Simulation summary

## 6H-SiC
HSE03 results
theoretical widest gap near the Fermi level: 2.713 eV
theoretical gap between filled and empty levels: 2.713 eV
experiment: band gap 3.02 eV (6H, indirect)

## NbSiAs (space group P4/nmm), (100) surface, 8.7 Å film
r2SCAN+D3(BJ)-ATM results
work function: 4.54 eV

## intermetallic Li3Al2 (0001) (space group R-3m), 4.7 Å film
DFT-r2SCAN results
work function: 2.76 eV

## LiPbOI (010) (space group C2/m), 6.1 Å film
r2SCAN+rVV10 results
remark: doubtful: it includes the strain energy of another functional's geometry
surface energy: 0.35 J/m2

## α-TiBr3, 2D sheet, 2 layers
PBE+D3(BJ) results
work function: 4.96 eV

## hafnium titanium nitride (HfTiN2) (space group Pmmn)
DFT-PBEsol results
remark: without LO-TO splitting
top optical phonon: 583 cm-1

## intermetallic RhCd2 (space group P4/mmm), under -0.8% of biaxial strain in the (001) plane
DFT-PBEsol results
density of states within about 0.4 eV of the Fermi level: 0.376 states/eV per atom

## WMoTeSe3, 2D sheet
vdW-DF-cx results
ionization energy: 5.27 eV

## intermetallic WMoPt2 (space group Pmm2), molybdenum-site chromium, 1 in 8
PET-OMat-S (machine-learned potential) results
substitution energy: 0.39 eV

## rutile TiO2 (space group P42/mnm), oxygen-site fluorine, 1 in 16
DFT-r2SCAN results
remark: doubtful
net spin moment of the cell: 0.400 μB
largest spin moment on one atom: 0.054 μB

## Pb4S3O, 2D sheet
DFT-PBEsol results
remark: doubtful: the cell and its end members may not have kept one structure
energy of mixing from PbO and PbS as such sheets: 105.5 meV/atom

## tin magnesium oxide (SnMgO2) (space group P21/m), tin-site gallium, 1 in 8
WC results
net spin moment of the cell: 1 μB
largest spin moment on one atom: 0.462 μB